Q: What does DFT-PBEsol give for Al2Sn4O11 (space group P-1) (remark: doubtful)?
A: The hole eff. mass (directional harmonic avg.) is 5.795 mₑ.